## TlO3Cl in R3m
GGA-PBEsol results
lowest zone-centre optic mode frequency (negative when imaginary): 56.89 cm^-1
ε∞ (isotropic average): 3.463
mean long-wavelength refractive index: 1.861
optical birefringence (extraordinary minus ordinary): -0.159